Simulation summary

When the etch step (*O)SiF3 + HF(g) + HF(g) → *OH + HF(g) + SiF4(g) (HF breaking the last Si-O back bond, with a second HF as the proton's relay; once the site has reacted with 2 HF) on α-quartz SiO₂(10-10) with 7.6 vicinal silanols per 100 Å² (1.31 nm² surface cell) is calculated with HSE06-D3(BJ)//r²SCAN+rVV10 with a ωB97M-V cluster correction (remark: r2SCAN+rVV10 missed its lab check on barriers; a higher saddle may lie on the way; the saddle covers only a later part of the step), the E(TS) − E(adsorbed reactants) is 1.61 eV and the relative TS energy (separated reactants = 0) is 0.52 eV.